Calculated properties

* Si-site Mn at the coincidence heterointerface of CoSi2(111) (Si termination) with TaN(0001) (WC prototype, Ta termination), one solute atom per 0.86 nm², matched at 7:12 surface cells, rotated by 10.9°, TaN strained by -2.2% and -2.2%: RPBE (remark: not checked against measurements; an idealized interface, with no sites tried inside the TaN) solute binding energy at the most stable site relative to a substitutional site in bulk CoSi2, negative if bound -0.18 eV
* ruthenium substituting for cobalt at the coincidence interface between Si-terminated CoSi2(111) and Si-terminated 3C-SiC(111), substituting on the most compressed Co site, one solute atom per 1.10 nm², matched at 9:13 surface cells, rotated by 13.9°, SiC strained by 1.5% and 1.5%: DFT-r2SCAN (remark: not checked against measurements; an idealized interface, with no sites tried inside the SiC) solute segregation energy, referenced to a substitutional site in bulk CoSi2 (negative values favour segregation) -0.30 eV